First-principles data

1. Y2Te3 (yttrium telluride) (Fddd): r2SCAN+rVV10 density 5.38 g/cc, decomposition energy (negative if stable) -86 meV atom⁻¹, E_coh per atom 4.92 eV/atom
2. K6Po2Te (I4/mmm), spin polarization neglected: r2SCAN+rVV10 density 3.09 g/cc, E_coh per atom 2.55 eV/atom
3. Li4Ni3F12 (lithium nickel fluoride) (P-1): r2SCAN+U density 3.88 g/cc, decomposition energy (negative if stable) 21 meV atom⁻¹
4. intermetallic LuCo3Cu2 (P6/mmm): DFT-r2SCAN density 9.71 g/cc, decomposition energy (negative if stable) 66 meV atom⁻¹, E_coh per atom 4.47 eV/atom, density of states at the Fermi energy 0.73 per eV per atom
5. Ba2ThN2 (barium thorium nitride) (P-3m1): vdW-DF-cx density 7.00 g/cc, decomposition energy (negative if stable) 31 meV atom⁻¹, density of states at the Fermi energy 0.65 per eV per atom
6. SrAu2Ge2 (strontium gold germanide) (I4/mmm): DFT-r2SCAN density 9.70 g/cc, E_coh per atom 3.79 eV/atom, density of states at the Fermi energy 0.30 per eV per atom; vs measured: density 9.89 g/cm³ (ThCr2Si2 type, X-ray density, X-ray diffraction)
7. BaCdO2 (barium cadmium oxide) (P63/mmc): DFT-r2SCAN density 5.12 g/cc, decomposition energy (negative if stable) 219 meV atom⁻¹, E_coh per atom 4.03 eV/atom
8. Ca2NiTeO6 (P21/c): r2SCAN+U density 5.18 g/cc, decomposition energy (negative if stable) -15 meV atom⁻¹
9. BaCo12B6 (R-3m): DFT-r2SCAN density 7.76 g/cc, decomposition energy (negative if stable) 53 meV atom⁻¹, E_coh per atom 5.18 eV/atom, density of states at the Fermi energy 0.45 per eV per atom
10. CaTaN2 (R-3m): DFT-r2SCAN density 8.61 g/cc, decomposition energy (negative if stable) 16 meV atom⁻¹, E_coh per atom 6.34 eV/atom, density of states at the Fermi energy 0.31 per eV per atom
11. LiSr5Si2Bi (Pnma): DFT-r2SCAN density 4.02 g/cc, E_coh per atom 3.07 eV/atom
12. AgMnF3 (silver manganese fluoride) (R3m): r2SCAN+U density 4.80 g/cc, decomposition energy (negative if stable) 129 meV atom⁻¹
13. Rh2Pt6B (rhodium platinum boride) (Fm-3m): DFT-r2SCAN density 17.78 g/cc, decomposition energy (negative if stable) 102 meV atom⁻¹, E_coh per atom 5.70 eV/atom, density of states at the Fermi energy 1.18 per eV per atom
14. Cs2Sn5S11 (cesium tin sulfide) (P1), spin polarization neglected: DFT-r2SCAN density 3.66 g/cc, E_coh per atom 3.45 eV/atom
15. Rb3ScBr6 (rubidium scandium bromide) (Fm-3m): r2SCAN+rVV10 density 3.37 g/cc, E_coh per atom 3.50 eV/atom
16. Li2SiF6 (P321): DFT-r2SCAN density 2.99 g/cc, decomposition energy (negative if stable) -78 meV atom⁻¹, E_coh per atom 4.84 eV/atom; vs measured: density 2.8 g/cm³ (hexagonal)